DFT results

Ti<sub>5</sub>Nb<sub>5</sub>Ge<sub>6</sub> (P-6) by r²SCAN (remark: the magnetic order is undecided) => total magnetic moment per atom 0.0 Bohr magnetons per atom
Li<sub>3</sub>Ba<sub>4</sub>RhP<sub>2</sub> (R3m) by r²SCAN => total magnetic moment per atom 0.0 Bohr magnetons per atom
half-Heusler TiNiSn by r2SCAN+rVV10 => total magnetic moment per atom 0.0 Bohr magnetons per atom
RhTe<sub>4</sub> (P2<sub>1</sub>/c) by r²SCAN => total magnetic moment per atom 0.0 Bohr magnetons per atom
CuAlBr<sub>4</sub> (P-42c) by r²SCAN => total magnetic moment per atom 0.0 Bohr magnetons per atom
ordered Cs<sub>0.5</sub>Li<sub>0.5</sub>Ir<sub>2</sub>B<sub>2</sub> (P4/mmm) by PBE => total magnetic moment per atom 0.0 Bohr magnetons per atom
CaHo2Ni2 (C2/m) by r²SCAN (remark: 4f moments left out) => total magnetic moment per atom 0.0 Bohr magnetons per atom
Sn<sub>2</sub>Nb<sub>3</sub>S<sub>6</sub> (P-62m) by r²SCAN => total magnetic moment per atom 0.0 Bohr magnetons per atom